DFT results

AgRuS3 (silver ruthenium sulfide) [Pca2_1]
functional: r²SCAN+rVV10
formation energy: -0.38 eV per atom